r2SCAN+rVV10 predicts that a shorted capacitor of wurtzite Al0.75Y0.25N (0001) between Nb-ended NbN(111) electrodes (8 cation planes thick, ordered alloy with zigzag chains of the rarer cation, rock-salt NbN strained to fit the film, abrupt single-domain model) (remark: not checked against measurements; the electrode is strained by up to 7.4%; an electrode reconstructed) has an out-of-plane zero-field polarization of the structure in the film's middle (counted from the layered hexagonal structure) of 115.3 μC/cm², an electric displacement field in the film's middle of 116.1 μC/cm² and an out-of-plane strain in the film's middle (relative to the bulk at the same in-plane lattice) of -0.1 %.

r2SCAN+rVV10 gives a shorted capacitor of tetragonal (P4mm) BaTiO3 (001) between VO2-ended SrVO3(001) electrodes (17 cation planes thick, ending in BaO, cubic perovskite SrVO3 strained to fit the film, abrupt single-domain model) (remark: not checked against measurements; carriers spilled into the film in r2SCAN+rVV10, so barriers and fields reflect a pinned band edge, not the interface) an out-of-plane zero-field polarization of the structure in the film's middle of 27.1 μC/cm² and an electric displacement field in the film's middle of 26.1 μC/cm².

r2SCAN+rVV10 gives a shorted capacitor of tetragonal (P4mm) PbTiO3 (001) between VO2-ended SrVO3(001) electrodes (17 cation planes thick, ending in PbO, cubic perovskite SrVO3 strained to fit the film, abrupt single-domain model) (remark: not checked against measurements; carriers spilled into the film in r2SCAN+rVV10, so barriers and fields reflect a pinned band edge, not the interface) an out-of-plane zero-field polarization of the structure in the film's middle of 73.8 μC/cm² and an electric displacement field in the film's middle of 71.7 μC/cm².

r2SCAN+rVV10 predicts that a shorted metal-ferroelectric-metal structure of Pca2_1 Hf0.5Zr0.5O2(001) with Mo(110) as top and bottom electrodes (8 cation planes thick, ordered alloy, bcc Mo strained to fit the film, abrupt single-domain model, polarization counted from cubic fluorite, with W in place of all the outermost cations and 1 O added for each outermost cation at its top interface, polarized away from the top interface) (remark: not checked against measurements; the film became distorted at an interface) has an out-of-plane zero-field polarization of the structure in the film's middle (counted from cubic fluorite) of 45.6 μC/cm², an electric displacement field in the film's middle of 43.6 μC/cm², an out-of-plane strain in the film's middle (relative to the bulk at the same in-plane lattice) of 0.1 % and a mean out-of-plane polar cation-anion offset in the bulk of 0.29 Å.

r2SCAN+rVV10 gives a Pca21 Hf0.5Zr0.5O2(001) capacitor with NiO2-terminated LaNiO3(001) electrodes under short-circuit boundary conditions (8 cation planes thick, ordered alloy, cubic perovskite LaNiO3 strained to fit the film, abrupt single-domain model, polarization counted from cubic fluorite) (remark: not checked against measurements; the electrode is strained by up to 6.2%; an electrode reconstructed; a band edge is near the Fermi level in r2SCAN+rVV10, so carriers may spill into the film) an out-of-plane zero-field polarization of the structure in the film's middle (counted from cubic fluorite) of 52.1 μC/cm² and an electric displacement field in the film's middle of 51.1 μC/cm².

r2SCAN+rVV10 gives a shorted capacitor of polar (Pca21) Hf0.5Zr0.5O2 (001) between W-ended WN(0001) electrodes (8 cation planes thick, ordered alloy, NiAs-type WN strained to fit the film, abrupt single-domain model, polarization counted from cubic fluorite) (remark: not checked against measurements; the electrode is strained by up to 7.2%) an out-of-plane zero-field polarization of the structure in the film's middle (counted from cubic fluorite) of 55.2 μC/cm², an electric displacement field in the film's middle of 55.1 μC/cm² and an out-of-plane strain in the film's middle (relative to the bulk at the same in-plane lattice) of -0.2 %.

r2SCAN+rVV10 predicts that a shorted ZrO2-based FeCAP (Pca21 phase, (111) orientation) with NiSi2(111) electrodes terminated by silicon (6 cation layers, fluorite (C1) NiSi2 pseudomorphic to the film, single ferroelectric domain, abrupt junctions, P relative to centrosymmetric cubic fluorite) (remark: not checked against measurements; the electrode is strained by up to 5.6%) has an out-of-plane zero-field polarization of the structure in the film's middle (counted from cubic fluorite) of 37.1 μC/cm², an electric displacement field in the film's middle of 38.5 μC/cm² and an out-of-plane strain in the film's middle (relative to the bulk at the same in-plane lattice) of 0.0 %.

r2SCAN+rVV10 gives a wurtzite Al0.67Sc0.33N(0001) capacitor with short-circuited Al(111) electrodes (8 cation planes thick, ordered alloy with zigzag chains of the rarer cation, fcc Al strained to fit the film, abrupt single-domain model, with 1/3 F added for each outermost cation at its top interface, polarized away from the top interface) (remark: not checked against measurements; an electrode reconstructed) an out-of-plane zero-field polarization of the structure in the film's middle (counted from the layered hexagonal structure) of 101.8 μC/cm², an electric displacement field in the film's middle of 99.8 μC/cm² and an out-of-plane strain in the film's middle (relative to the bulk at the same in-plane lattice) of -0.4 %.

r2SCAN+rVV10 gives a shorted metal-ferroelectric-metal structure of Pca2_1 Hf0.5Zr0.5O2(001) with W(110) as top and bottom electrodes (8 cation planes thick, ordered alloy, bcc W strained to fit the film, abrupt single-domain model, polarization counted from cubic fluorite, with 1/2 O added and 1/2 H added for each outermost cation at its top interface, polarized toward the top interface) (remark: not checked against measurements) an out-of-plane zero-field polarization of the structure in the film's middle (counted from cubic fluorite) of 55.6 μC/cm², an electric displacement field in the film's middle of 55.8 μC/cm², an out-of-plane strain in the film's middle (relative to the bulk at the same in-plane lattice) of -0.1 % and a mean out-of-plane polar cation-anion offset in the bulk of 0.29 Å.

r2SCAN+rVV10 gives a shorted capacitor of polar (Pca21) Hf0.5Zr0.5O2 (001) between O-ended RuO2(100) electrodes (4 cation planes thick, ordered alloy, rutile RuO2 strained to fit the film, abrupt single-domain model, polarization counted from cubic fluorite, polarity named as it started) (remark: not checked against measurements; rough, as the film has no bulk-like middle; the film distorted out of its phase) an out-of-plane zero-field polarization of the structure in the film's middle (counted from cubic fluorite) of 5.7 μC/cm² and an out-of-plane strain in the film's middle (relative to the bulk at the same in-plane lattice) of 1.3 %.

r2SCAN+rVV10 predicts that a polar tetragonal (P4mm) BaTiO3(001) slab between the (001) faces of two short-circuited rhodium electrodes (16 cation planes thick, ending in TiO2 below and BaO above, fcc Rh strained to fit the film, abrupt single-domain model, polarized toward the top interface) (remark: not checked against measurements) has an out-of-plane zero-field polarization of the structure in the film's middle of 36.9 μC/cm², an electric displacement field in the film's middle of 37.4 μC/cm², an out-of-plane strain in the film's middle (relative to the bulk at the same in-plane lattice) of 0.2 % and a mean out-of-plane polar cation-anion offset in the bulk of 0.14 Å.

r2SCAN+rVV10 gives a wurtzite Al0.67Sc0.33N(0001) capacitor with short-circuited Pt(111) electrodes (8 cation planes thick, ordered alloy with zigzag chains of the rarer cation, fcc Pt strained to fit the film, abrupt single-domain model, with 1/3 H added for each outermost cation at its top interface, polarized away from the top interface) (remark: not checked against measurements) an out-of-plane zero-field polarization of the structure in the film's middle (counted from the layered hexagonal structure) of 107.9 μC/cm², an electric displacement field in the film's middle of 108.4 μC/cm², an out-of-plane strain in the film's middle (relative to the bulk at the same in-plane lattice) of 0.2 % and a mean out-of-plane polar cation-anion offset in the bulk of 0.50 Å.

r2SCAN+rVV10 predicts that a shorted capacitor of polar (Pca21) Hf0.5Zr0.5O2 (001) between B-ended TiB2(0001) electrodes (8 cation planes thick, ordered alloy, AlB2-type TiB2 strained to fit the film, abrupt single-domain model, polarization counted from cubic fluorite) (remark: not checked against measurements) has an out-of-plane zero-field polarization of the structure in the film's middle (counted from cubic fluorite) of 65.8 μC/cm², an electric displacement field in the film's middle of 67.4 μC/cm², an out-of-plane strain in the film's middle (relative to the bulk at the same in-plane lattice) of -0.8 % and a mean out-of-plane polar cation-anion offset in the bulk of 0.29 Å.

r2SCAN+rVV10 gives tetragonal (P4mm) PbTiO3(001) sandwiched between SrO-terminated SrRuO3(001) electrodes under short-circuit conditions (17 cation planes thick, ending in TiO2, cubic perovskite SrRuO3 strained to fit the film, abrupt single-domain model, with Sn in place of all the outermost cations at its top interface, polarized away from the top interface) (remark: not checked against measurements; carriers spilled into the film in r2SCAN+rVV10, so barriers and fields reflect a pinned band edge, not the interface) an out-of-plane zero-field polarization of the structure in the film's middle of 56.9 μC/cm².

r2SCAN+rVV10 gives a zero-bias junction of w-Al0.67Sc0.33N(0001) with N-terminated TaN(111) on both sides (8 cation layers, ordered alloy whose minority cations form zigzag chains, rocksalt TaN pseudomorphic to the film, single ferroelectric domain, abrupt junctions) (remark: not checked against measurements; the electrode is strained by up to 5.4%; an electrode reconstructed) an out-of-plane zero-field polarization of the structure in the film's middle (counted from the layered hexagonal structure) of 107.1 μC/cm², an electric displacement field in the film's middle of 106.9 μC/cm² and an out-of-plane strain in the film's middle (relative to the bulk at the same in-plane lattice) of 0.1 %.

r2SCAN+rVV10 predicts that a shorted capacitor of polar (Pca21) Hf0.5Zr0.5O2 (111) between Ru(0001) electrodes (6 cation planes thick, ordered alloy, hcp Ru strained to fit the film, abrupt single-domain model, polarization counted from cubic fluorite, with Al in place of all the outermost cations and 1/2 O removed for each outermost cation at its top interface, polarized toward the top interface) (remark: not checked against measurements) has an out-of-plane zero-field polarization of the structure in the film's middle (counted from cubic fluorite) of 30.9 μC/cm², an electric displacement field in the film's middle of 30.9 μC/cm², an out-of-plane strain in the film's middle (relative to the bulk at the same in-plane lattice) of 0.1 % and a mean out-of-plane polar cation-anion offset in the bulk of 0.17 Å.

r2SCAN+rVV10 predicts that a shorted capacitor of tetragonal (P4mm) BaTiO3 (001) between TiN(001) electrodes (17 cation planes thick, ending in TiO2, rock-salt TiN strained to fit the film, abrupt single-domain model) (remark: not checked against measurements; the electrode is strained by up to 6.1%; carriers spilled into the film in r2SCAN+rVV10, so barriers and fields reflect a pinned band edge, not the interface) has an out-of-plane zero-field polarization of the structure in the film's middle of 27.6 μC/cm² and an electric displacement field in the film's middle of 27.4 μC/cm².

r2SCAN+rVV10 gives a wurtzite Al0.67Sc0.33N(0001) capacitor with short-circuited Mo(110) electrodes (8 cation planes thick, ordered alloy with zigzag chains of the rarer cation, bcc Mo strained to fit the film, abrupt single-domain model, with 2/3 N added for each outermost cation at its top interface, polarized toward the top interface) (remark: not checked against measurements) an out-of-plane zero-field polarization of the structure in the film's middle (counted from the layered hexagonal structure) of 109.5 μC/cm², an electric displacement field in the film's middle of 111.2 μC/cm², an out-of-plane strain in the film's middle (relative to the bulk at the same in-plane lattice) of 0.6 % and a mean out-of-plane polar cation-anion offset in the bulk of 0.50 Å.

r2SCAN+rVV10 gives a shorted capacitor of tetragonal (P4mm) BaTiO3 (001) between SrO-ended SrRuO3(001) electrodes (17 cation planes thick, ending in TiO2, cubic perovskite SrRuO3 strained to fit the film, abrupt single-domain model) (remark: not checked against measurements) an out-of-plane zero-field polarization of the structure in the film's middle of 21.3 μC/cm², an electric displacement field in the film's middle of 20.2 μC/cm², an out-of-plane strain in the film's middle (relative to the bulk at the same in-plane lattice) of -1.1 % and a mean out-of-plane polar cation-anion offset in the bulk of 0.14 Å.

r2SCAN+rVV10 gives a polar tetragonal (P4mm) PbTiO3(001) slab between the (001) faces of two short-circuited platinum electrodes (thickness 17 cation planes, terminated by PbO, in-plane biaxial strain -1%, face-centered cubic platinum strained to match the ferroelectric, abrupt junctions, single-domain state) (remark: not checked against measurements) an out-of-plane zero-field polarization of the structure in the film's middle of 97.5 μC/cm², an electric displacement field in the film's middle of 96.8 μC/cm², an out-of-plane strain in the film's middle (relative to the bulk at the same in-plane lattice) of -0.5 % and a mean out-of-plane polar cation-anion offset in the bulk of 0.47 Å.

r2SCAN+rVV10 gives a shorted ZrO2-based FeCAP (Pca21 phase, (111) orientation) with CoSi2(111) electrodes terminated by silicon (6 cation layers, fluorite (C1) CoSi2 pseudomorphic to the film, single ferroelectric domain, abrupt junctions, P relative to centrosymmetric cubic fluorite) (remark: not checked against measurements) an out-of-plane zero-field polarization of the structure in the film's middle (counted from cubic fluorite) of 33.5 μC/cm², an electric displacement field in the film's middle of 33.8 μC/cm², an out-of-plane strain in the film's middle (relative to the bulk at the same in-plane lattice) of 0.0 % and a mean out-of-plane polar cation-anion offset in the bulk of 0.17 Å.

r2SCAN+rVV10 gives a shorted capacitor of polar (Pca21) Hf0.5Zr0.5O2 (001) between Si-ended CoSi2(001) electrodes (10 cation planes thick, ordered alloy, fluorite-type CoSi2 strained to fit the film, abrupt single-domain model, polarization counted from cubic fluorite) (remark: not checked against measurements; the electrode is strained by up to 5.1%) an out-of-plane zero-field polarization of the structure in the film's middle (counted from cubic fluorite) of 55.0 μC/cm², an electric displacement field in the film's middle of 54.9 μC/cm² and an out-of-plane strain in the film's middle (relative to the bulk at the same in-plane lattice) of 0.0 %.

r2SCAN+rVV10 predicts that a short-circuited Cu(111)/Hf0.5Zr0.5O2(111)/Cu(111) capacitor with the film in the ferroelectric Pca2_1 phase (6 cation planes in the ordered alloy film, lattice mismatch taken up by straining the fcc copper, sharp-interface monodomain model, polarization relative to the cubic fluorite parent) (remark: not checked against measurements; the electrode is strained by up to 5.7%) has an out-of-plane zero-field polarization of the structure in the film's middle (counted from cubic fluorite) of 30.3 μC/cm², an electric displacement field in the film's middle of 30.0 μC/cm² and an out-of-plane strain in the film's middle (relative to the bulk at the same in-plane lattice) of 0.0 %.

r2SCAN+rVV10 predicts that a wurtzite Al0.75Sc0.25N(0001) capacitor with short-circuited W(110) electrodes (8 cation layers thick, ordered alloy with zigzag minority-cation chains, bcc W strained to match the film, abrupt interfaces, single domain) (remark: not checked against measurements; the electrode is strained by up to 6.7%) has an out-of-plane zero-field polarization of the structure in the film's middle (counted from the layered hexagonal structure) of 120.7 μC/cm², an electric displacement field in the film's middle of 123.1 μC/cm² and an out-of-plane strain in the film's middle (relative to the bulk at the same in-plane lattice) of 0.3 %.